Calculated properties

PBEsol on rescaled r2SCAN geometries gives an isolated [2-1-10] wire in vacuum, 0.94 nm in diameter, of ruthenium (Ru) in P6<sub>3</sub>/mmc (14 atoms per unit cell) (remark: not checked against measurements) an energy ΔE above the bulk crystalline phase (T = 0 K) of 1.249 eV per atom and an excess energy normalized by the nominal surface area at 0 K of 3.53 J/m².
PBEsol on HSE06 geometries predicts that an Ir-on-Ga substitution in IGZO (InGaZnO<sub>4</sub>) in P2/m (Ga and Zn ordered in rows, charge +3, spin 1/2, about Cs symmetry, nucleus: In with 6 O at 2.15 to 2.23 Å, 4.87 Å from the atom with the most spin) (remark: the isotropic part lacks core polarization) has an A<sub>iso</sub>(¹¹⁵In) of -12.8 MHz and a b(¹¹⁵In) (A∥ = a + 2b) of -0.35 MHz.
optB88-vdW//rev-vdW-DF2 predicts that the (1 0 3) surface of zirconium trialuminide (ZrAl<sub>3</sub>) in I4/mmm (outer planes as cut: Al/Zr/Al/Zr at depths of 0.0/0.4/0.8/1.3 Å, axes: 4.0 × 4.0 × 17.3 Å) (remark: not checked against measurements) has a surface formation energy (at mid-range chemical potentials) of 2.08 J/m².
ωB97X-D3(BJ) predicts that the gas-phase reaction HfCp2Cl2 + SiH(OSiH3)3 → Hf(Si(OSiH3)3)CpCl2 + CpH (second reactant: a molecular model of a hydride; surface modeled: silica) has a first reactant's reacting Hf–C bond length of 2.48 Å, a MBO(Hf–C) for the reacting bond in the first reactant of 1.80, a Hirshfeld partial charge on the Hf atom of the first reactant of 0.51 e, a H–Si interatomic distance for the bond undergoing reaction in the second reactant of 1.47 Å and a MBO of the reacting H–Si bond in reactant 2 of 0.97.
HSE06-D3(BJ)//r2SCAN+rVV10 gives the reaction [CHO2]* + MoCl5 → Cl* + [CHO2]MoCl4 at a full inhibitor layer of HCOOH (bound by HCOOH + OH* → CHO2* + H2O; 4.1 per nm²) on amorphous SiO2 with 4.1 OH per nm² (1.45 nm² cell) (remark: not checked against measurements; an unconfirmed saddle; one patch of a glass that a learned potential made; the slab has a lower form) a transition-state energy referenced to the reactants at infinite separation of 0.30 eV and a barrier height measured from the adsorbed state of 1.26 eV.
ωB97M-V//ωB97X-D3(BJ) predicts that the gas-phase ion-pair formation e⁻ + guan → (CH3)2CHNCNCH(CH3)2⁺ + NMe2⁻ + e⁻ (parent molecule: the neutral radical of the N,N'-diisopropyl-2-dimethylamidoguanidinato ligand) (remark: not checked against measurements) has a thermochemical onset at 0 K of 8.63 eV.
rev-vdW-DF2//r2SCAN+rVV10 gives HfCl4 adsorbed on a full inhibitor layer of aniline (bound by aniline + OH* → C6H6N* + H2O; 4.2 per nm²) on Cu<sub>2</sub>O(100) with 5.6×10¹⁴ cm⁻² bridging OH (copper native oxide model) (in-plane cell area 1.43 nm²) (remark: not checked against measurements; the adsorbed precursor has a lower state, perhaps behind a barrier) a molecular adsorption energy (negative if bound) of -0.35 eV.
B2GP-PLYP-D3(BJ)//ωB97X-D3(BJ) predicts that the gas-phase dissociation ZnEt(vinyl) → ZnEt + C2H3 (remark: not checked against measurements) has a 0 K bond dissociation energy of 3.37 eV.